DFT results

r2SCAN+rVV10 and r2SCAN predicts that MgHg2Se2S (Cmc21) has a frequency of the most intense IR-active phonon of 333 cm-1, an integrated molar absorption coefficient of the strongest IR band of 291 km/mol, a combined IR intensity of all vibrational modes of 1694 km/mol and a highest polar longitudinal optical phonon frequency of 377 cm-1.
r²SCAN gives monoclinic Rb2W2O7 (P21/c, monoclinic) a frequency of the most intense IR-active phonon of 732 cm-1, an integrated molar absorption coefficient of the strongest IR band of 3102 km/mol, a combined IR intensity of all vibrational modes of 11809 km/mol and a highest polar longitudinal optical phonon frequency of 921 cm-1.